compound, space group, system, theory, remark, result
ScOCl, Pmmn, Zr on Sc's site, r2SCAN+rVV10 with HSE06 band edges, -, zero phonon line (hole capture at charge 0) 4.81 eV; relaxation energy (hole capture at charge 0) 0.87 eV; mean phonon energy (hole capture at charge 0) 60 meV; lower bound on the Huang Rhys factor (hole capture at charge 0) 14.4; classical barrier to nonradiative capture (hole capture at charge 0) 4.44 eV; emission peak if radiative (hole capture at charge 0) 3.94 eV
Ba₂O₅W, Pnma, "point defect Va_O, at (0, 0, 0), Wyckoff 4a", r2SCAN with HSE06 band edges, further charges may be stable, zero phonon line (hole capture at charge +1) 3.45 eV; relaxation energy (hole capture at charge +1) 1.19 eV; mean phonon energy (hole capture at charge +1) 63 meV; lower bound on the Huang Rhys factor (hole capture at charge +1) 19.0; classical barrier to nonradiative capture (hole capture at charge +1) 1.07 eV; emission peak if radiative (hole capture at charge +1) 2.26 eV